Compound, Case, Method, Remark, log10 of the prefactor of molecular desorption in s⁻¹ at 250 °C, "150 °C rate constant for desorption as the intact molecule, as log10(k/s⁻¹)", "250 °C rate constant for desorption as the intact molecule, as log10(k/s⁻¹)", "350 °C rate constant for desorption as the intact molecule, as log10(k/s⁻¹)", "450 °C rate constant for desorption as the intact molecule, as log10(k/s⁻¹)"
"methylated amorphous SiO2 as a model for SiOCH, with 2.8 Si–CH3 nm⁻² and 1.4 OH nm⁻²", "H2 adsorbed on a full inhibitor layer of acetic acid (bound by AcOH + OH* → C2H3O2* + H2O; 0.7 per nm²), cell footprint 1.45 nm²", transition-state theory on r2SCAN+rVV10, this method missed its lab check on layers' densities and losses; one patch of a glass that a learned potential made; the slab may have a lower form, 12.4, 12.7, 12.6, 12.6, 12.6